Simulation summary

Q: What does r2SCAN meta-GGA give for OsPS (P2_1/c)?
A: The phonon cutoff frequency is 513 cm^-1, the mean phonon frequency is 306 cm^-1, the Debye temp. (from avg. phonon frequency) is 587 K, the maximum phonon gap is 36 cm^-1, the zero-point vibrational energy is 56.9 meV/atom and the specific heat at constant volume at 298 K is 0.243 kJ/(kg K).

Task: estimate the r2SCAN meta-GGA result for YIr2Si2 (P4/nmm).
Answer: phonon cutoff frequency 463 cm^-1, mean phonon frequency 209 cm^-1, Debye temp. (from avg. phonon frequency) 402 K, maximum phonon gap 123 cm^-1, zero-point vibrational energy 39.0 meV/atom and specific heat at constant volume at 298 K 0.212 kJ/(kg K)

Task: estimate the r2SCAN meta-GGA result for Zr4N (Cmce).
Answer: phonon cutoff frequency 535 cm^-1, mean phonon frequency 227 cm^-1, Debye temp. (from avg. phonon frequency) 435 K, maximum phonon gap 183 cm^-1, zero-point vibrational energy 42.1 meV/atom and specific heat at constant volume at 298 K 0.292 kJ/(kg K)

Task: estimate the r²SCAN+U+rVV10 result for Rb3Mo2Br9 (P6_3/mmc).
Answer: phonon cutoff frequency 260 cm^-1, highest zone-center longitudinal optical phonon frequency 258 cm^-1, mean phonon frequency 104 cm^-1, Debye temp. (from avg. phonon frequency) 199 K, maximum phonon gap 40 cm^-1 and zero-point vibrational energy 19.3 meV/atom